Simulation summary

non-crystalline InGaZnO4, Zn atom (bonded to 4 O at 1.91 to 2.03 Å), pristine structure from quench run 6; r2SCAN meta-GGA (remark: such values missed their lab check; a learned potential made the glass); quadrupole coupling C_Q of ⁶⁷Zn 20.4 MHz; field-gradient asymmetry η 0.85